First-principles data

## reaction N2* → 2 N* on Mo/Si-terminated tetragonal MoSi2(110)
RPBE//rev-vdW-DF2 results
remark: not checked against measurements
reaction energy (each species adsorbed separately): -1.21 eV

## hydroxylated α-cristobalite SiO2(101) with 4.9 single silanols per nm², etch step (*CH2)2(*O)SiF + HF(g) + NH3(g) → (*CH2)(*O)SiF2 + *CH3 + NH3(g) (HF breaking the Si-C back bond, with NH3 as the proton's relay; CH2 in place of two of the site's O neighbours), 1.63 nm² supercell
rev-vdW-DF2//r²SCAN+rVV10 results
remark: not checked against measurements
reaction energy (from the separated reactants to the separated products): -0.81 eV
reaction energy (from the separated reactants to the adsorbed products, before desorption): -0.99 eV
desorption energy of the gaseous product: 0.17 eV

## reaction HI* → H* + I* on Ru(0001) precovered with 2.5 acac per nm², 1.59 nm² cell, acac: acetylacetonate
optB88-vdW//rev-vdW-DF2 results
remark: not checked against measurements; an adsorbed state may be short-lived; only a state on top of the layer, and a chemisorbed one may have been missed
reaction energy (each species adsorbed separately): -2.39 eV

## Cl stripping from SiCl3OC(CH3)(CHC(CH3)(O))* to SiCl2OC(CH3)(CHC(CH3)(O))* + Cl* on NiSi(010) with Ni/Si termination (axes b < a < c)
r²SCAN+rVV10//rev-vdW-DF2 results
remark: not checked against measurements; a lower, chelated state may have been missed
reaction energy (each species adsorbed separately): -1.10 eV